Task: estimate the transition-state theory on ωB97M-V//r2SCAN+rVV10 result for the reaction H* + H* → H2(g) (recombinative desorption) at two top atoms that face each other across a trough (In-H and Sb-H) on InSb (110) surface, otherwise clean (1.80 nm² simulation cell) (remark: r2SCAN+rVV10 missed its lab check on barriers).
Answer: log10 of the rate constant in s⁻¹ at 300 °C 4.7, log10 of the rate constant in s⁻¹ at 400 °C 5.9 and log10 of the rate constant in s⁻¹ at 500 °C 6.8

Q: What does r²SCAN give for substitutional Mg on the Sc site (MgSc) in bixbyite Sc2O3 (Sc site surrounded by 6 O atoms averaging 2.12 Å away, m_tot(q = 0) = 1 μB, m_tot(q = -1) = 0 μB, q = -1 not in its ground-state configuration) (remark: the same atoms are lower as another defect; from an extrapolated curve; such values missed their lab check)?
A: The reorganisation energy λ for q = 0, starting at the q = -1 equilibrium geometry is 0.69 eV and the dimensionless Huang–Rhys coupling constant S for the defect relaxing in charge state 0 from its charge -1 geometry is 17.

Q: What does r2SCAN-D4//ωB97X-D3(BJ) give for the gas-phase dissociative ionization e⁻ + BH2(SMe) → BH2 + SMe⁺ (rearranged) + 2 e⁻ (remark: not checked against measurements)?
A: The thermochemical threshold at 0 K is 12.61 eV.

Q: What does PBE0-D3(BJ)/SMD//B3LYP-D4 give for the aqueous cleavage of the In-O bond of In(OH)2(H2O)-OGa(OH)2(H2O) (a cluster model of an oxide of In, Ga, Zn or Sn, such as IGZO or ITO) by H2O2 (keeping its O-O bond) (plus 3 explicit H2O, etchant conc. 1 M, route beginning with attachment of the incoming group to the metal) (remark: this method missed its lab check; includes the metal's uptake of water; the metal may hold too few waters; forms with a further bridge, which can be much lower, were left out)?
A: The relative Gibbs energy of the post-reaction complex (25 °C, separated reactants as zero) is -20.4 kJ/mol.